Q: What does LAK on r2SCAN geometries give for an In atom (bonded to 6 O; to 5 O without the defect; 3.92 Å from the defect) at an O vacancy (charge +2; the missing O was bonded to 2 In and 1 Ga; nearest metals Ga at 2.0 Å, In at 2.3 Å, In at 2.5 Å, Ga at 2.7 Å and In at 3.0 Å) in amorphous indium-gallium oxide (2:1 In:Ga) (remark: such values missed their lab check, which had only other elements; a learned potential made the glass)?
A: The quadrupole coupling C_Q of ¹¹⁵In is -175 MHz.

Task: estimate the LAK on r2SCAN geometries result for an In atom (bonded to 6 O; 3.70 Å from the defect) at interstitial H (charge -1; as H on metal; nearest metals Zn at 1.6 Å, In at 1.9 Å, Ga at 2.8 Å, In at 2.9 Å and Ga at 3.0 Å) in a-InGaZnO (In:Ga:Zn = 4:1:1) (remark: such values missed their lab check, which had only other elements; a learned potential made the glass; usually not the lowest form at this charge; includes a lasting rearrangement of the glass; the sign means little, as η is near 1).
Answer: quadrupole coupling C_Q of ¹¹⁵In -106 MHz

Q: What does r2SCAN give for an In atom (bonded to 4 O; 3.93 Å from the defect) at an O vacancy (charge 0; the missing O was bonded to 2 In and 2 Zn; nearest metals In at 1.2 Å, Zn at 2.0 Å, In at 2.5 Å, Zn at 2.7 Å and Zn at 3.6 Å) in amorphous indium-zinc oxide (1:5 In:Zn) (remark: such values missed their lab check, which had only other elements; a learned potential made the glass)?
A: The quadrupole coupling C_Q of ¹¹⁵In is -173 MHz and the field-gradient asymmetry η is 0.75.

Q: What does r2SCAN give for an In atom (bonded to 6 O at 2.12 to 2.42 Å) in In2O3 (amorphous) (no defects, quench #6) (remark: such values missed their lab check, which had only other elements; a learned potential made the glass)?
A: The quadrupole coupling C_Q of ¹¹⁵In is 155 MHz and the field-gradient asymmetry η is 0.51.